Computed values

calcium iron iodide (Ca2FeI6) in Fm-3m by DFT (LDA) => volume 30.5 Å³/atom